Relaxed structures from a DFT study of a Ga vacancy near the interface of pseudomorphic Al0.5Ga0.5N on GaN(0001)

They can include metastable forms and reference structures, such as a clean host or a free molecule. Learned potentials proposed many of the starting structures, and made any amorphous part.

A periodic cell (Al40Ga119N160, charge +4, net moment 1 μB), relaxed in r2SCAN:
319
Lattice="12.7344 0 0 0 11.0283 0 0 0 25.6158" pbc="T T T"
N 0.007 1.822 0.718
N 3.179 1.802 0.658
N 6.368 1.79 0.723
N 9.55 1.824 0.672
N 1.584 4.582 0.665
N 4.758 4.563 0.731
N 7.979 4.595 0.672
N 11.146 4.584 0.719
N 0.012 7.335 0.68
N 6.352 7.314 0.717
N 9.563 7.343 0.719
N 1.605 10.078 0.726
N 4.772 10.081 0.681
N 7.961 10.088 0.723
N 11.149 10.098 0.673
N 3.225 7.301 0.782
Ga 6.376 3.649 0.872
Ga 1.59 0.89 1.319
Ga 4.748 0.883 1.286
Ga 7.986 0.895 1.302
Ga 11.147 0.901 1.31
Ga 3.152 3.632 1.264
Ga 0.005 3.659 1.314
Ga 9.567 3.651 1.291
Ga 1.588 6.41 1.321
Ga 7.973 6.44 1.297
Ga 11.161 6.425 1.32
Ga 3.19 9.159 1.334
Ga 6.361 9.173 1.306
Ga 9.571 9.186 1.313
Ga 12.732 9.171 1.315
Ga 4.803 6.363 1.369
N 2.966 3.539 3.197
N 1.588 0.887 3.291
N 4.75 0.891 3.27
N 7.968 0.925 3.276
N 11.133 0.924 3.283
N 9.537 3.666 3.27
N 12.729 3.661 3.286
N 1.597 6.421 3.299
N 11.152 6.429 3.29
N 7.973 6.465 3.276
N 3.193 9.133 3.305
N 6.358 9.187 3.286
N 9.566 9.206 3.282
N 12.73 9.181 3.286
N 4.821 6.246 3.51
Ga 3.165 1.788 3.936
Ga 9.567 1.834 3.943
Ga 12.732 1.823 3.92
Ga 1.554 4.612 3.933
Ga 11.18 4.603 3.923
Ga 0 7.359 3.936
Ga 9.612 7.4 3.93
Ga 1.582 10.08 3.925
Ga 4.746 10.051 3.946
Ga 7.989 10.08 3.928
Ga 11.16 10.122 3.93
Ga 6.35 1.492 4.011
Ga 8.244 4.78 4.027
Ga 3.132 7.332 4.001
Ga 6.46 7.418 3.989
N 5.19 5.067 4.155
N 5.035 4.947 5.417
N 3.18 1.843 5.877
N 6.348 1.864 5.853
N 9.55 1.861 5.882
N 12.728 1.856 5.878
N 1.574 4.628 5.88
N 7.983 4.631 5.88
N 11.129 4.617 5.872
N 3.141 7.403 5.92
N 6.397 7.423 5.901
N 9.55 7.376 5.877
N 12.726 7.362 5.886
N 1.578 10.12 5.878
N 4.768 10.138 5.888
N 7.96 10.148 5.873
N 11.14 10.125 5.881
Ga 1.542 0.897 6.544
Ga 11.142 0.924 6.539
Ga 6.408 3.692 6.45
Ga 12.682 3.682 6.544
Ga 11.138 6.455 6.545
Ga 4.761 6.612 6.538
Ga 9.556 9.216 6.543
Ga 12.72 9.198 6.541
Ga 4.749 0.928 6.568
Ga 7.992 0.936 6.556
Ga 2.914 3.55 6.615
Ga 9.579 3.675 6.562
Ga 1.563 6.466 6.572
Ga 7.974 6.493 6.574
Ga 3.158 9.242 6.564
Ga 6.377 9.262 6.56
N 6.333 3.711 8.38
N 4.766 6.45 8.444
N 1.583 0.937 8.479
N 4.767 0.939 8.482
N 7.945 0.945 8.477
N 11.133 0.937 8.477
N 3.171 3.694 8.466
N 9.538 3.693 8.481
N 12.723 3.693 8.479
N 11.131 6.45 8.483
N 1.579 6.451 8.495
N 7.952 6.455 8.486
N 3.177 9.214 8.494
N 6.36 9.216 8.486
N 9.539 9.211 8.481
N 12.726 9.207 8.48
Ga 6.355 1.866 9.122
Ga 9.549 1.854 9.143
Ga 12.72 1.852 9.144
Ga 4.769 4.622 9.116
Ga 7.946 4.615 9.118
Ga 11.129 4.617 9.148
Ga 3.166 7.374 9.143
Ga 6.364 7.378 9.138
Ga 9.549 7.376 9.148
Ga 12.718 7.376 9.146
Ga 1.575 10.122 9.15
Ga 7.954 10.129 9.148
Ga 11.136 10.127 9.138
Ga 3.174 1.833 9.156
Ga 1.559 4.628 9.158
Ga 4.77 10.124 9.152
N 4.764 4.606 11.048
N 12.724 1.849 11.08
N 3.177 1.854 11.076
N 6.355 1.86 11.057
N 9.544 1.852 11.073
N 1.586 4.607 11.079
N 7.943 4.605 11.052
N 11.13 4.606 11.082
N 3.176 7.362 11.076
N 6.357 7.366 11.067
N 9.539 7.364 11.082
N 12.727 7.366 11.079
N 1.581 10.121 11.085
N 4.771 10.127 11.08
N 7.947 10.124 11.082
N 11.136 10.123 11.074
Ga 1.581 0.931 11.731
Ga 4.77 0.934 11.736
Ga 7.95 0.936 11.722
Ga 11.131 0.928 11.738
Ga 3.176 3.689 11.736
Ga 6.357 3.692 11.721
Ga 9.536 3.687 11.731
Ga 12.723 3.686 11.731
Ga 1.581 6.447 11.739
Ga 4.768 6.445 11.722
Ga 7.947 6.442 11.729
Ga 11.134 6.446 11.73
Ga 3.177 9.204 11.728
Ga 6.359 9.202 11.739
Ga 9.544 9.205 11.728
Ga 12.722 9.202 11.74
N 1.618 0.945 13.667
N 4.74 0.91 13.685
N 7.98 0.947 13.661
N 11.104 0.908 13.689
N 0.025 3.701 13.667
N 3.149 3.666 13.684
N 6.39 3.703 13.658
N 9.509 3.666 13.683
N 1.556 6.422 13.688
N 7.92 6.42 13.681
N 4.801 6.455 13.659
N 11.167 6.458 13.667
N 3.21 9.214 13.666
N 6.33 9.177 13.688
N 9.575 9.216 13.666
N 12.697 9.18 13.69
Al 3.179 1.845 14.28
Ga 6.363 1.847 14.294
Al 9.543 1.845 14.278
Ga 12.729 1.845 14.294
Al 1.586 4.601 14.28
Ga 4.771 4.603 14.295
Al 7.951 4.601 14.278
Ga 11.135 4.602 14.293
Ga 3.18 7.359 14.293
Al 6.361 7.356 14.278
Ga 9.544 7.359 14.291
Al 12.728 7.359 14.28
Ga 1.587 10.116 14.293
Al 4.77 10.116 14.279
Ga 7.954 10.118 14.292
Al 11.136 10.115 14.28
N 3.148 1.821 16.171
N 9.512 1.821 16.169
N 0.025 1.856 16.244
N 6.392 1.858 16.247
N 1.556 4.576 16.169
N 4.802 4.612 16.247
N 7.92 4.577 16.169
N 11.166 4.612 16.244
N 6.33 7.333 16.169
N 12.698 7.333 16.169
N 3.211 7.369 16.244
N 9.574 7.369 16.244
N 1.618 10.127 16.244
N 4.739 10.093 16.169
N 7.983 10.129 16.244
N 11.105 10.091 16.17
Al 1.592 0.921 16.808
Ga 4.764 0.915 16.816
Al 7.959 0.923 16.811
Ga 11.13 0.915 16.811
Al 0 3.679 16.808
Ga 3.172 3.672 16.816
Al 6.368 3.68 16.814
Ga 9.537 3.672 16.814
Ga 1.58 6.429 16.812
Al 4.776 6.435 16.812
Ga 7.947 6.428 16.815
Al 11.143 6.436 16.808
Al 3.185 9.193 16.808
Ga 6.355 9.186 16.812
Al 9.551 9.193 16.808
Ga 12.722 9.186 16.812
N 1.625 0.933 18.704
N 7.989 0.935 18.709
N 0.033 3.692 18.703
N 6.399 3.692 18.714
N 4.808 6.446 18.71
N 11.176 6.45 18.703
N 3.217 9.205 18.704
N 9.583 9.206 18.704
N 4.743 0.895 18.781
N 11.108 0.896 18.772
N 3.151 3.653 18.78
N 9.514 3.654 18.779
N 1.558 6.41 18.773
N 7.925 6.408 18.779
N 6.333 9.165 18.774
N 12.701 9.167 18.773
Ga 0.005 1.837 19.328
Al 3.175 1.828 19.331
Ga 6.373 1.837 19.337
Al 9.546 1.83 19.33
Al 1.584 4.59 19.331
Ga 4.781 4.594 19.338
Al 7.953 4.588 19.341
Ga 11.149 4.596 19.328
Al 6.362 7.345 19.333
Al 12.729 7.345 19.332
Ga 3.187 7.352 19.331
Ga 9.558 7.352 19.33
Ga 1.597 10.106 19.331
Al 4.769 10.097 19.333
Ga 7.964 10.105 19.33
Al 11.138 10.101 19.33
N 3.145 1.804 21.233
N 9.518 1.807 21.232
N 1.555 4.568 21.234
N 6.332 7.323 21.236
N 12.702 7.321 21.233
N 4.739 10.072 21.237
N 11.109 10.079 21.23
N 0.032 1.846 21.299
N 6.398 1.847 21.322
N 4.808 4.601 21.324
N 7.921 4.565 21.253
N 11.175 4.604 21.3
N 3.215 7.359 21.303
N 9.584 7.361 21.304
N 1.625 10.113 21.303
N 7.989 10.113 21.304
Ga 4.759 0.894 21.836
Al 7.971 0.904 21.845
Ga 11.139 0.902 21.846
Al 0.003 3.666 21.849
Ga 3.164 3.656 21.837
Ga 9.553 3.658 21.839
Al 4.778 6.433 21.85
Ga 7.953 6.43 21.845
Al 1.59 0.904 21.85
Al 6.372 3.667 21.864
Ga 1.585 6.422 21.853
Al 11.151 6.426 21.852
Al 3.184 9.175 21.86
Ga 6.36 9.174 21.854
Al 9.559 9.183 21.851
Ga 12.727 9.174 21.85
N 1.624 0.917 23.757
N 4.735 0.869 23.82
N 8.006 0.915 23.759
N 11.112 0.886 23.821
N 3.138 3.634 23.823
N 9.528 3.641 23.821
N 0.036 3.68 23.757
N 6.403 3.68 23.822
N 1.568 6.403 23.835
N 4.812 6.446 23.768
N 7.929 6.414 23.832
N 11.186 6.441 23.762
N 6.335 9.149 23.838
N 3.219 9.182 23.775
N 9.593 9.2 23.76
N 12.703 9.155 23.825
Ga 6.371 1.77 24.304
Ga 4.734 4.601 24.306
Al 7.999 4.604 24.329
Ga 0.006 1.824 24.362
Al 3.172 1.808 24.361
Al 9.561 1.821 24.369
Al 1.578 4.583 24.37
Ga 11.159 4.588 24.361
Al 0.005 7.34 24.381
Ga 3.191 7.335 24.391
Al 6.364 7.335 24.39
Ga 9.572 7.35 24.361
Ga 1.594 10.091 24.37
Al 4.769 10.077 24.379
Ga 7.972 10.084 24.362
Al 11.149 10.097 24.375

A periodic cell (Al40Ga119N160, net moment 1 μB), relaxed in r2SCAN:
319
Lattice="12.7344 0 0 0 11.0283 0 0 0 25.6158" pbc="T T T"
N 0.003 1.84 0.73
N 3.184 1.831 0.671
N 6.363 1.838 0.721
N 9.546 1.839 0.684
N 1.586 4.598 0.671
N 4.776 4.594 0.717
N 7.954 4.597 0.675
N 11.142 4.596 0.728
N 3.181 7.35 0.718
N 6.369 7.348 0.672
N 9.553 7.355 0.727
N 12.731 7.352 0.681
N 1.594 10.109 0.728
N 4.773 10.102 0.682
N 7.959 10.111 0.729
N 11.14 10.111 0.683
Ga 1.601 0.923 1.349
Ga 4.771 0.913 1.335
Ga 11.135 0.92 1.338
Ga 0.007 3.682 1.349
Ga 3.186 3.676 1.318
Ga 9.536 3.677 1.341
Ga 1.586 6.429 1.332
Ga 4.781 6.421 1.336
Ga 7.953 6.428 1.335
Ga 11.146 6.437 1.348
Ga 3.189 9.186 1.349
Ga 6.362 9.18 1.337
Ga 9.554 9.195 1.349
Ga 12.728 9.189 1.336
Ga 7.956 0.927 1.354
Ga 6.361 3.684 1.373
N 3.016 3.578 3.229
N 4.777 6.611 3.243
N 1.592 0.912 3.306
N 4.775 0.902 3.297
N 7.961 0.913 3.308
N 11.14 0.922 3.299
N 6.466 3.619 3.268
N 9.554 3.681 3.3
N 12.731 3.681 3.306
N 1.578 6.438 3.296
N 7.968 6.435 3.297
N 11.145 6.437 3.305
N 3.18 9.189 3.307
N 6.374 9.189 3.3
N 9.556 9.192 3.306
N 12.728 9.191 3.297
Ga 0.001 1.841 3.929
Ga 3.202 1.817 3.943
Ga 9.545 1.845 3.931
Ga 6.35 1.851 3.932
Ga 1.585 4.618 3.947
Ga 7.937 4.601 3.936
Ga 11.136 4.6 3.933
Ga 3.161 7.342 3.944
Ga 6.392 7.343 3.944
Ga 9.553 7.353 3.933
Ga 12.727 7.357 3.937
Ga 1.585 10.104 3.933
Ga 4.78 10.097 3.934
Ga 7.963 10.11 3.933
Ga 11.142 10.115 3.935
N 0 1.839 5.891
N 3.183 1.827 5.896
N 6.368 1.826 5.895
N 9.552 1.84 5.893
N 1.584 4.6 5.898
N 7.968 4.599 5.897
N 11.143 4.598 5.893
N 0 7.352 5.896
N 3.174 7.356 5.897
N 6.376 7.357 5.898
N 9.551 7.352 5.894
N 1.587 10.107 5.893
N 4.776 10.107 5.895
N 7.963 10.107 5.893
N 11.143 10.11 5.894
N 4.774 4.595 6.162
Ga 1.584 0.913 6.527
Ga 4.779 0.916 6.532
Ga 7.964 0.914 6.524
Ga 11.142 0.92 6.524
Ga 3.14 3.649 6.528
Ga 6.411 3.649 6.524
Ga 9.556 3.676 6.525
Ga 12.725 3.675 6.527
Ga 1.588 6.435 6.537
Ga 7.963 6.432 6.533
Ga 11.141 6.434 6.529
Ga 4.776 6.484 6.53
Ga 3.179 9.197 6.528
Ga 6.372 9.197 6.528
Ga 9.553 9.189 6.528
Ga 12.731 9.19 6.529
N 1.589 0.917 8.486
N 4.775 0.917 8.487
N 7.96 0.917 8.485
N 11.142 0.919 8.482
N 3.174 3.67 8.491
N 6.375 3.67 8.493
N 9.552 3.676 8.483
N 12.732 3.675 8.486
N 1.59 6.433 8.49
N 4.774 6.443 8.495
N 7.96 6.433 8.488
N 11.142 6.433 8.488
N 3.181 9.191 8.487
N 6.368 9.191 8.485
N 9.551 9.189 8.487
N 12.733 9.19 8.485
Ga 3.183 1.831 9.122
Ga 6.367 1.831 9.123
Ga 9.552 1.838 9.117
Ga 12.731 1.837 9.12
Ga 1.586 4.596 9.123
Ga 4.775 4.593 9.112
Ga 7.965 4.596 9.121
Ga 11.14 4.594 9.122
Ga 3.177 7.355 9.126
Ga 6.373 7.356 9.123
Ga 9.551 7.352 9.123
Ga 12.732 7.354 9.121
Ga 1.588 10.108 9.122
Ga 4.776 10.107 9.12
Ga 7.96 10.108 9.121
Ga 11.143 10.111 9.118
N 3.185 1.837 11.075
N 6.364 1.835 11.08
N 9.552 1.839 11.073
N 12.731 1.836 11.079
N 1.592 4.596 11.076
N 4.772 4.593 11.073
N 7.961 4.596 11.075
N 11.139 4.593 11.08
N 0.001 7.353 11.075
N 3.179 7.351 11.082
N 6.369 7.353 11.076
N 9.548 7.35 11.08
N 1.588 10.107 11.08
N 4.777 10.109 11.074
N 7.956 10.107 11.079
N 11.144 10.11 11.073
Ga 1.591 0.919 11.708
Ga 4.773 0.916 11.719
Ga 7.961 0.919 11.707
Ga 11.139 0.917 11.717
Ga -0.001 3.676 11.708
Ga 3.181 3.674 11.716
Ga 6.367 3.676 11.705
Ga 9.549 3.674 11.718
Ga 1.588 6.432 11.72
Ga 4.776 6.432 11.706
Ga 7.957 6.431 11.719
Ga 11.143 6.433 11.708
Ga 3.184 9.191 11.709
Ga 6.365 9.189 11.719
Ga 9.552 9.191 11.707
Ga 12.731 9.189 11.718
N 1.622 0.937 13.66
N 4.743 0.9 13.683
N 7.99 0.937 13.659
N 11.111 0.9 13.683
N 0.031 3.694 13.66
N 3.152 3.658 13.682
N 6.397 3.694 13.658
N 9.519 3.657 13.683
N 1.559 6.415 13.684
N 7.927 6.415 13.684
N 4.806 6.451 13.658
N 11.173 6.451 13.66
N 3.214 9.208 13.66
N 6.335 9.172 13.684
N 9.582 9.208 13.659
N 12.702 9.172 13.683
Ga 0 1.838 14.278
Al 3.183 1.838 14.265
Ga 6.368 1.839 14.277
Al 9.55 1.838 14.265
Al 1.591 4.594 14.265
Ga 4.776 4.595 14.277
Al 7.958 4.594 14.265
Ga 11.143 4.595 14.278
Al -0.001 7.352 14.266
Ga 3.184 7.352 14.277
Al 6.366 7.352 14.265
Ga 9.551 7.353 14.278
Ga 1.592 10.11 14.278
Al 4.775 10.109 14.266
Ga 7.96 10.11 14.278
Al 11.142 10.109 14.265
N 3.149 1.818 16.159
N 9.517 1.818 16.159
N 0.028 1.855 16.235
N 6.396 1.855 16.234
N 1.558 4.575 16.159
N 4.804 4.612 16.234
N 7.925 4.575 16.159
N 11.171 4.612 16.235
N 6.333 7.332 16.159
N 12.7 7.333 16.16
N 3.212 7.369 16.235
N 9.579 7.369 16.235
N 1.62 10.126 16.235
N 4.741 10.09 16.16
N 7.988 10.126 16.235
N 11.108 10.09 16.16
Al 1.595 0.921 16.801
Ga 4.766 0.914 16.805
Al 7.963 0.921 16.8
Ga 11.133 0.914 16.806
Al 0.003 3.678 16.801
Ga 3.174 3.671 16.805
Al 6.371 3.678 16.8
Ga 9.542 3.671 16.805
Ga 1.583 6.428 16.805
Al 4.779 6.435 16.8
Ga 7.95 6.428 16.805
Al 11.146 6.435 16.801
Al 3.187 9.192 16.8
Ga 6.358 9.185 16.805
Al 9.554 9.193 16.801
Ga 12.725 9.185 16.806
N 1.625 0.939 18.693
N 7.993 0.939 18.693
N 0.033 3.696 18.693
N 6.401 3.696 18.692
N 4.809 6.453 18.692
N 11.176 6.453 18.693
N 3.217 9.21 18.693
N 9.585 9.21 18.694
N 4.742 0.9 18.762
N 11.109 0.9 18.764
N 3.15 3.657 18.763
N 9.518 3.657 18.763
N 1.558 6.414 18.763
N 7.926 6.414 18.763
N 6.334 9.171 18.762
N 12.701 9.171 18.763
Ga 0.006 1.842 19.335
Al 3.178 1.835 19.333
Ga 6.374 1.842 19.334
Al 9.545 1.835 19.334
Al 1.586 4.592 19.333
Ga 4.782 4.599 19.333
Al 7.954 4.592 19.332
Ga 11.149 4.599 19.335
Al 6.362 7.349 19.332
Al 12.728 7.349 19.333
Ga 3.19 7.356 19.333
Ga 9.557 7.357 19.334
Ga 1.598 10.113 19.334
Al 4.77 10.106 19.332
Ga 7.966 10.114 19.335
Al 11.137 10.106 19.334
N 3.146 1.816 21.223
N 9.514 1.817 21.225
N 1.554 4.574 21.223
N 7.923 4.574 21.223
N 6.331 7.332 21.223
N 12.697 7.332 21.224
N 4.739 10.087 21.223
N 11.106 10.089 21.226
N 0.029 1.856 21.295
N 6.398 1.855 21.293
N 4.805 4.613 21.293
N 11.172 4.613 21.294
N 3.213 7.37 21.293
N 9.581 7.371 21.294
N 1.622 10.127 21.294
N 7.989 10.127 21.294
Al 1.594 0.921 21.865
Ga 4.766 0.912 21.863
Al 7.962 0.922 21.866
Ga 11.132 0.914 21.867
Al 0.002 3.678 21.865
Ga 3.173 3.67 21.862
Al 6.371 3.678 21.863
Ga 9.54 3.671 21.865
Ga 1.581 6.428 21.861
Al 4.779 6.436 21.863
Ga 7.949 6.427 21.863
Al 11.145 6.436 21.866
Al 3.187 9.193 21.865
Ga 6.357 9.185 21.864
Al 9.554 9.193 21.867
Ga 12.724 9.185 21.866
N 1.625 0.939 23.759
N 4.74 0.896 23.819
N 7.994 0.94 23.76
N 11.106 0.9 23.825
N 0.033 3.696 23.759
N 3.147 3.655 23.819
N 6.402 3.696 23.755
N 9.515 3.656 23.823
N 1.554 6.414 23.818
N 7.925 6.413 23.818
N 4.81 6.454 23.756
N 11.177 6.454 23.76
N 3.218 9.211 23.758
N 6.332 9.171 23.821
N 9.585 9.212 23.761
N 12.698 9.171 23.824
Ga 0.004 1.841 24.392
Al 3.181 1.833 24.393
Ga 6.37 1.841 24.391
Al 9.545 1.837 24.402
Al 1.586 4.594 24.392
Ga 4.781 4.596 24.382
Al 7.953 4.593 24.399
Ga 11.145 4.598 24.393
Al 6.365 7.35 24.394
Ga 3.186 7.354 24.385
Ga 9.554 7.355 24.391
Al 12.73 7.351 24.398
Ga 1.596 10.112 24.392
Al 4.772 10.106 24.399
Ga 7.962 10.113 24.393
Al 11.138 10.108 24.4

A periodic cell (Al40Ga119N160, charge +3), relaxed in r2SCAN:
319
Lattice="12.7344 0 0 0 11.0283 0 0 0 25.6158" pbc="T T T"
N 0.001 1.823 0.72
N 3.182 1.779 0.664
N 6.369 1.81 0.707
N 9.542 1.818 0.677
N 1.567 4.594 0.674
N 4.802 4.562 0.719
N 7.956 4.577 0.671
N 11.142 4.581 0.723
N 6.323 7.294 0.736
N 9.54 7.336 0.727
N 12.724 7.339 0.678
N 1.595 10.085 0.726
N 4.774 10.078 0.683
N 7.949 10.078 0.73
N 11.133 10.096 0.677
Ga 3.185 3.647 0.836
N 3.202 7.313 0.772
Ga 1.578 0.895 1.308
Ga 4.799 0.884 1.297
Ga 7.962 0.895 1.338
Ga 11.125 0.901 1.319
Ga 9.535 3.654 1.32
Ga 12.719 3.656 1.312
Ga 1.572 6.437 1.307
Ga 7.952 6.398 1.332
Ga 11.133 6.422 1.327
Ga 6.36 9.148 1.329
Ga 3.193 9.175 1.329
Ga 9.55 9.174 1.337
Ga 12.714 9.179 1.308
Ga 6.397 3.636 1.39
Ga 4.761 6.345 1.393
N 1.593 0.929 3.281
N 4.804 0.887 3.271
N 7.963 0.876 3.3
N 11.149 0.922 3.288
N 6.434 3.625 3.269
N 0.022 3.669 3.282
N 9.564 3.662 3.286
N 7.953 6.412 3.302
N 11.141 6.428 3.295
N 1.572 6.468 3.284
N 6.356 9.121 3.301
N 3.193 9.187 3.301
N 9.556 9.174 3.3
N 12.721 9.205 3.28
N 4.721 6.251 3.526
Ga 9.541 1.829 3.917
Ga 12.719 1.834 3.939
Ga 6.392 1.876 3.896
Ga 7.923 4.56 3.897
Ga 11.096 4.598 3.923
Ga 9.542 7.344 3.931
Ga 12.674 7.401 3.936
Ga 1.565 10.082 3.928
Ga 4.814 10.059 3.943
Ga 7.963 10.084 3.923
Ga 11.123 10.121 3.931
Ga 3.216 1.497 4.015
Ga 1.317 4.78 4.033
Ga 6.414 7.312 3.998
Ga 3.105 7.407 3.988
N 4.362 5.045 4.172
N 4.508 4.946 5.446
N 6.372 1.844 5.873
N -0.001 1.862 5.883
N 3.201 1.869 5.859
N 9.556 1.857 5.88
N 1.562 4.635 5.889
N 7.976 4.628 5.876
N 11.154 4.618 5.877
N 3.148 7.431 5.909
N 6.407 7.403 5.923
N 9.558 7.362 5.887
N 12.732 7.38 5.884
N 4.782 10.139 5.891
N 7.971 10.12 5.882
N 11.143 10.126 5.884
N 1.587 10.153 5.876
Ga 3.153 3.705 6.441
Ga 7.997 0.905 6.529
Ga 11.138 0.928 6.533
Ga 9.589 3.687 6.53
Ga 11.142 6.455 6.541
Ga 4.786 6.609 6.532
Ga 9.56 9.198 6.535
Ga 12.727 9.22 6.541
Ga 1.56 0.943 6.551
Ga 4.809 0.934 6.556
Ga 6.613 3.564 6.586
Ga 12.702 3.678 6.56
Ga 1.576 6.497 6.573
Ga 7.985 6.457 6.558
Ga 6.391 9.24 6.556
Ga 3.173 9.265 6.557
N 3.213 3.714 8.378
N 4.78 6.453 8.446
N 1.602 0.948 8.478
N 4.78 0.941 8.479
N 7.964 0.938 8.476
N 11.15 0.938 8.476
N 0.009 3.694 8.486
N 6.372 3.698 8.458
N 9.559 3.695 8.474
N 1.595 6.457 8.489
N 7.969 6.452 8.491
N 11.15 6.451 8.484
N 0.009 9.213 8.48
N 3.188 9.219 8.49
N 6.37 9.216 8.491
N 9.557 9.208 8.482
Ga 6.374 1.839 9.143
Ga -0.001 1.854 9.14
Ga 3.195 1.871 9.11
Ga 9.561 1.855 9.132
Ga 1.606 4.616 9.113
Ga 4.778 4.624 9.108
Ga 7.987 4.627 9.143
Ga 11.148 4.617 9.141
Ga 3.185 7.379 9.135
Ga 6.382 7.376 9.132
Ga 9.562 7.375 9.141
Ga 12.733 7.378 9.141
Ga 1.593 10.132 9.143
Ga 4.781 10.129 9.144
Ga 7.97 10.126 9.14
Ga 11.148 10.129 9.132
N 3.192 1.865 11.05
N 4.779 4.608 11.047
N 0.003 1.85 11.078
N 6.37 1.853 11.074
N 9.559 1.853 11.071
N 1.609 4.607 11.051
N 7.966 4.608 11.072
N 11.147 4.607 11.08
N 0.008 7.368 11.077
N 3.19 7.365 11.072
N 6.372 7.366 11.068
N 9.554 7.364 11.082
N 1.595 10.126 11.081
N 4.782 10.129 11.078
N 7.962 10.122 11.081
N 11.151 10.124 11.073
Ga 1.601 0.939 11.716
Ga 4.775 0.936 11.728
Ga 7.968 0.933 11.722
Ga 11.146 0.93 11.732
Ga 0.011 3.691 11.715
Ga 3.19 3.691 11.726
Ga 6.372 3.692 11.717
Ga 9.557 3.685 11.733
Ga 1.597 6.443 11.724
Ga 4.782 6.446 11.716
Ga 7.962 6.447 11.731
Ga 11.149 6.447 11.724
Ga 0.003 9.204 11.734
Ga 3.189 9.206 11.722
Ga 6.37 9.203 11.732
Ga 9.559 9.205 11.723
N 1.631 0.948 13.658
N 4.746 0.911 13.681
N 7.993 0.946 13.662
N 11.117 0.909 13.686
N 0.039 3.703 13.657
N 3.159 3.667 13.678
N 6.4 3.703 13.657
N 9.524 3.666 13.686
N 1.566 6.42 13.68
N 7.931 6.422 13.684
N 4.81 6.456 13.656
N 11.179 6.459 13.665
N 3.219 9.215 13.663
N 6.339 9.179 13.685
N 9.586 9.216 13.664
N 12.709 9.18 13.688
Ga 0.007 1.847 14.287
Al 3.188 1.847 14.276
Ga 6.371 1.847 14.288
Al 9.555 1.845 14.276
Al 1.597 4.602 14.275
Ga 4.781 4.603 14.29
Al 7.962 4.602 14.274
Ga 11.15 4.602 14.288
Al 0.006 7.358 14.274
Ga 3.189 7.358 14.287
Al 6.37 7.358 14.274
Ga 9.556 7.36 14.288
Ga 1.598 10.119 14.288
Al 4.779 10.117 14.274
Ga 7.964 10.116 14.288
Al 11.147 10.116 14.276
N 3.154 1.822 16.168
N 9.52 1.82 16.165
N 0.034 1.857 16.241
N 6.398 1.857 16.241
N 1.563 4.577 16.167
N 4.806 4.613 16.243
N 7.927 4.576 16.165
N 11.176 4.612 16.241
N 6.335 7.333 16.165
N 12.706 7.333 16.166
N 3.216 7.369 16.241
N 9.582 7.37 16.24
N 1.625 10.129 16.241
N 4.745 10.093 16.165
N 7.99 10.127 16.24
N 11.112 10.091 16.167
Al 1.599 0.923 16.809
Ga 4.769 0.915 16.814
Al 7.966 0.921 16.805
Ga 11.137 0.915 16.809
Al 0.008 3.68 16.809
Ga 3.178 3.672 16.816
Al 6.374 3.679 16.809
Ga 9.545 3.672 16.809
Ga 1.586 6.428 16.814
Al 4.782 6.436 16.809
Ga 7.953 6.429 16.81
Al 11.149 6.436 16.806
Al 3.191 9.193 16.805
Ga 6.361 9.186 16.81
Al 9.557 9.193 16.806
Ga 12.729 9.186 16.81
N 1.629 0.934 18.707
N 7.995 0.932 18.699
N 0.038 3.693 18.706
N 6.401 3.692 18.705
N 4.811 6.446 18.706
N 11.177 6.449 18.701
N 3.22 9.204 18.701
N 9.585 9.205 18.701
N 4.743 0.894 18.777
N 11.112 0.895 18.769
N 3.153 3.652 18.781
N 9.519 3.652 18.769
N 1.561 6.408 18.777
N 7.928 6.41 18.769
N 6.336 9.165 18.77
N 12.704 9.166 18.771
Ga 0.006 1.836 19.331
Al 3.18 1.829 19.34
Ga 6.378 1.834 19.33
Al 9.547 1.829 19.331
Al 1.589 4.587 19.341
Ga 4.784 4.593 19.338
Al 7.957 4.589 19.332
Ga 11.148 4.595 19.331
Al 6.366 7.344 19.333
Al 12.729 7.344 19.333
Ga 3.192 7.351 19.332
Ga 9.557 7.351 19.334
Ga 1.6 10.104 19.332
Al 4.773 10.097 19.335
Ga 7.966 10.106 19.333
Al 11.137 10.1 19.332
N 3.149 1.808 21.249
N 9.514 1.806 21.227
N 7.925 4.567 21.229
N 6.332 7.319 21.23
N 12.697 7.321 21.233
N 4.741 10.07 21.235
N 11.104 10.077 21.23
N 0.028 1.844 21.3
N 6.401 1.841 21.298
N 1.56 4.564 21.251
N 4.804 4.6 21.319
N 11.171 4.603 21.298
N 3.215 7.359 21.304
N 9.578 7.358 21.302
N 1.624 10.112 21.303
N 7.987 10.112 21.302
Al 1.586 0.903 21.85
Ga 4.778 0.893 21.845
Al 6.381 3.661 21.849
Al 7.966 0.905 21.857
Ga 11.128 0.902 21.852
Ga 3.176 3.659 21.859
Ga 9.541 3.659 21.852
Al 12.728 3.664 21.851
Ga 1.582 6.43 21.851
Al 4.781 6.431 21.855
Ga 7.948 6.418 21.862
Al 11.141 6.424 21.858
Al 3.187 9.178 21.863
Ga 6.362 9.167 21.863
Al 9.552 9.179 21.86
Ga 12.72 9.175 21.853
N 1.615 0.912 23.756
N 4.75 0.867 23.817
N 7.996 0.917 23.759
N 11.104 0.885 23.823
N 9.514 3.638 23.821
N 0.022 3.679 23.757
N 6.416 3.672 23.751
N 1.556 6.413 23.832
N 4.81 6.445 23.765
N 7.915 6.399 23.836
N 11.172 6.439 23.763
N 6.334 9.14 23.84
N 3.218 9.185 23.775
N 9.582 9.194 23.763
N 12.693 9.157 23.825
N 3.149 3.638 23.895
Al 3.183 1.767 24.331
Al 1.548 4.601 24.338
Ga 4.835 4.601 24.329
Ga 6.381 1.817 24.371
Al 9.543 1.82 24.385
Ga 12.726 1.821 24.364
Al 7.963 4.577 24.39
Ga 11.131 4.585 24.372
Ga 3.194 7.335 24.392
Al 6.36 7.327 24.413
Ga 9.547 7.341 24.378
Al 12.717 7.343 24.381
Ga 1.588 10.083 24.37
Al 4.779 10.078 24.387
Ga 7.963 10.092 24.381
Al 11.131 10.095 24.383
